Computed values

the reaction SiH₃CH₃* → CH₃* + SiH₃* on Si-terminated tetragonal WSi₂(112) precovered with 8.0 Cl per nm² (simulation cell of 1.24 nm² in the surface plane) was studied in harmonic transition-state theory on r2SCAN+rVV10//rev-vdW-DF2 (remark: the same calculation in rev-vdW-DF2 missed its lab check on clean surfaces' barriers; the surface itself rearranges; the layer rearranges into a lower form than its reference; the layer has a lower arrangement that the search missed; counts from the reactant's rearranged layer; the top may be too high, as its layer is in a higher form than the reactant's; may include a further rebuilding of the surface; only an estimate, as no saddle converged), where its log10 of the forward rate constant in s⁻¹ (200 °C) equals -23.3, its log10 of the forward rate constant in s⁻¹ (300 °C) equals -17.5 and its log10 of the forward rate constant in s⁻¹ (400 °C) equals -13.4.
the reaction CoH(PF3)4* → CoH(PF3)3* + PF3* on Si-terminated CoSi2(111) precovered with 8.1 H per nm² (1.49 nm² cell) was studied in harmonic transition-state theory on r2SCAN+rVV10//rev-vdW-DF2 (remark: the same calculation in rev-vdW-DF2 missed its lab check on clean surfaces' barriers; the layer has a lower arrangement that the search missed; only an estimate, as no saddle converged; may be too fast, as any rise to the separated fragments isn't counted), where its log10 of the forward rate constant in s⁻¹ (200 °C) equals -5.7, its log10 of the forward rate constant in s⁻¹ (300 °C) equals -2.6, its log10 of the forward rate constant in s⁻¹ (400 °C) equals -0.4 and its log10 of the reaction probability per collision from the gas (300 °C, if the layer doesn't block it) equals -14.2.
Mo(PF₂)(PF₃)₃(ads) → Mo(PF₂)(PF₃)₂(ads) + PF₃(ads) on Mo(110) was studied in harmonic transition-state theory on rev-vdW-DF2 (remark: this method missed its lab check on barriers; no saddle, as the path falls straight to the products), where its log10 of the forward rate constant in s⁻¹ (200 °C) equals 11.3, its log10 of the forward rate constant in s⁻¹ (300 °C) equals 11.7, its log10 of the forward rate constant in s⁻¹ (400 °C) equals 12.0 and its log10 of the backward rate constant in s⁻¹ (300 °C, per site at unit coverages) equals 8.3.
the dissociation of adsorbed SiH₃CH₃ into adsorbed SiH₂CH₃ and H on O-covered, Si-terminated tetragonal MoSi₂(112) (12.1 O nm⁻²) (simulation cell of 1.24 nm² in the surface plane) was studied in harmonic transition-state theory on optB88-vdW//rev-vdW-DF2 (remark: the same calculation in rev-vdW-DF2 missed its lab check on clean surfaces' barriers; the surface itself rearranges; the layer has a lower arrangement that the search missed; may include a further rebuilding of the surface), where its log10 of the forward rate constant in s⁻¹ (200 °C) equals -1.5, its log10 of the forward rate constant in s⁻¹ (300 °C) equals 1.0, its log10 of the forward rate constant in s⁻¹ (400 °C) equals 2.7 and its log10 of the backward rate constant in s⁻¹ (300 °C, per site at unit coverages) equals 2.5.
the reaction Ru(CH3)Cp(CO)2* → Ru(CH3)(CO)2* + (Cp)* on Ru(0001) precovered with 10.1 O per nm² (simulation cell of 1.59 nm² in the surface plane) was studied in harmonic transition-state theory on r2SCAN+rVV10//rev-vdW-DF2 (remark: the same calculation in rev-vdW-DF2 missed its lab check on clean surfaces' barriers; DFT didn't follow the whole path; may be too fast, as any rise to the separated fragments isn't counted), where its log10 of the forward rate constant in s⁻¹ (200 °C) equals -11.7, its log10 of the forward rate constant in s⁻¹ (300 °C) equals -7.1, its log10 of the forward rate constant in s⁻¹ (400 °C) equals -3.8 and its log10 of the reaction probability per collision from the gas (300 °C, if the layer doesn't block it) equals -11.6.
the reaction IrO(hfac)* → IrO* + hfac* on Ir(100) (hfac: hexafluoroacetylacetonate) was studied in harmonic transition-state theory on optB88-vdW//rev-vdW-DF2 (remark: the same calculation in rev-vdW-DF2 missed its lab check on barriers; the saddle is mainly another motion than the bond's breaking), where its log10 of the forward rate constant in s⁻¹ (200 °C) equals 8.6, its log10 of the forward rate constant in s⁻¹ (300 °C) equals 9.4, its log10 of the forward rate constant in s⁻¹ (400 °C) equals 9.9 and its log10 of the backward rate constant in s⁻¹ (300 °C, per site at unit coverages) equals -0.6.
Within harmonic transition-state theory on RPBE//rev-vdW-DF2, the surface reaction Rh(acac)(CO)₂* -> Rh(CO)₂* + acac* on the (211) surface of Rh precovered with 7.3 CO per nm² (1.78 nm² cell, acac: acetylacetonate) (remark: may be too fast, as any rise to the separated fragments isn't counted; the reactant is unbound in this method, so this means little) is found to have a log10 of the forward rate constant in s⁻¹ (200 °C) of 10.3, a log10 of the forward rate constant in s⁻¹ (300 °C) of 10.8 and a log10 of the forward rate constant in s⁻¹ (400 °C) of 11.2.
Within harmonic transition-state theory on r2SCAN+rVV10//rev-vdW-DF2, the reaction Al(N(CH3)2)(acac)* → Al(N(CH3)2)* + acac* on Al/Cu-terminated θ-CuAl2(101) (acac: acetylacetonate) (remark: the same calculation in rev-vdW-DF2 missed its lab check on barriers; DFT didn't follow the whole path) is found to have a log10 of the forward rate constant in s⁻¹ (200 °C) of -1.7, a log10 of the forward rate constant in s⁻¹ (300 °C) of 1.0, a log10 of the forward rate constant in s⁻¹ (400 °C) of 2.8 and a log10 of the backward rate constant in s⁻¹ (300 °C, per site at unit coverages) of 5.5.
Within harmonic transition-state theory on rev-vdW-DF2, the bond-breaking step that turns adsorbed HfH(NH₂)F into adsorbed Hf(NH₂)F plus hydrogen adatom on Hf/N-terminated HfN(100) (remark: this method missed its lab check on barriers) is found to have a log10 of the forward rate constant in s⁻¹ (200 °C) of 6.5, a log10 of the forward rate constant in s⁻¹ (300 °C) of 7.7, a log10 of the forward rate constant in s⁻¹ (400 °C) of 8.5 and a log10 of the backward rate constant in s⁻¹ (300 °C, per site at unit coverages) of 9.8.
the splitting of surface-bound SiI₂OCH(CH₃)₂ into surface-bound SiIOCH(CH₃)₂ and one iodine adatom on the silicon/titanium-terminated (131) face of C54 TiSi₂ (a-axis shortest, c-axis longest) was studied in harmonic transition-state theory on optB88-vdW//rev-vdW-DF2 (remark: the same calculation in rev-vdW-DF2 missed its lab check on barriers), where its log10 of the forward rate constant in s⁻¹ (200 °C) equals 12.4, its log10 of the forward rate constant in s⁻¹ (300 °C) equals 12.4, its log10 of the forward rate constant in s⁻¹ (400 °C) equals 12.4 and its log10 of the backward rate constant in s⁻¹ (300 °C, per site at unit coverages) equals 2.8.
Within harmonic transition-state theory on RPBE//rev-vdW-DF2, ligand dissociation Zn(C₂H₅)(acac)* → acac* + Zn(C₂H₅)* on the (111) facet of Pt (acac: acetylacetonate) (remark: a bond is so stretched that an adsorbate may be little more than its pieces; a pose with a barely broken bond is lower) is found to have a log10 of the forward rate constant in s⁻¹ (200 °C) of 13.0, a log10 of the forward rate constant in s⁻¹ (300 °C) of 13.1 and a log10 of the forward rate constant in s⁻¹ (400 °C) of 13.1.
the reaction SiH3CH3* → SiH2CH3* + H* on Si-terminated TaSi2(10-12) precovered with 3.9 N(CH3)2 per nm² (1.53 nm² cell) was studied in harmonic transition-state theory on rev-vdW-DF2 (remark: this method missed its lab check on clean surfaces' barriers; an adsorbed state may be short-lived; the surface itself rearranges; the layer rearranges into a higher form than its reference, and a lower one may exist; getting through the layer probably has a higher barrier), where its log10 of the forward rate constant in s⁻¹ (200 °C) equals 10.8, its log10 of the forward rate constant in s⁻¹ (300 °C) equals 10.8 and its log10 of the forward rate constant in s⁻¹ (400 °C) equals 10.7.
the reaction Ni(iPr-amd)2* → Ni(CH₃CH(CH₂)NC(CH₃)NCH(CH₃)CH₃)(iPr-amd)* + H* on Al/Ni-terminated NiAl(110) precovered with 4.9 C₂H₅ per nm² (1.64 nm² cell, iPr-amd: N,N'-diisopropylacetamidinate) was studied in harmonic transition-state theory on RPBE//rev-vdW-DF2 (remark: the barrier may be too high, as the path starts above the reactants' lowest state; may be too fast, as any rise to the separated fragments isn't counted; the reactant is unbound in this method, so this means little), where its log10 of the forward rate constant in s⁻¹ (200 °C) equals -23.1, its log10 of the forward rate constant in s⁻¹ (300 °C) equals -17.0 and its log10 of the forward rate constant in s⁻¹ (400 °C) equals -12.7.
the reaction RuCl₂(CO)₃* + AlCl₃* → RuCl(CO)₃* + AlCl₄* on the Al/Ru-terminated RuAl(110) surface was studied in harmonic transition-state theory on RPBE//rev-vdW-DF2 (remark: a much lower path may exist), where its log10 of the forward rate constant in s⁻¹ (200 °C, per site at unit coverages) equals -5.2, its log10 of the forward rate constant in s⁻¹ (300 °C, per site at unit coverages) equals -2.1, its log10 of the forward rate constant in s⁻¹ (400 °C, per site at unit coverages) equals 0.1 and its log10 of the backward rate constant in s⁻¹ (300 °C, per site at unit coverages) equals -2.2.
Within harmonic transition-state theory on optB88-vdW//rev-vdW-DF2, F loss from SiF₄* to give SiF₃* and F* on the Si-terminated (110) facet of Mo₃Si already carrying 14.8 Si adatoms per nm² (simulation cell of 1.35 nm² in the surface plane) (remark: the same calculation in rev-vdW-DF2 missed its lab check on clean surfaces' barriers; the layer has a lower arrangement that the search missed) is found to have a log10 of the forward rate constant in s⁻¹ (200 °C) of 0.9, a log10 of the forward rate constant in s⁻¹ (300 °C) of 2.7, a log10 of the forward rate constant in s⁻¹ (400 °C) of 4.0 and a log10 of the reaction probability per collision from the gas (300 °C) of -9.4.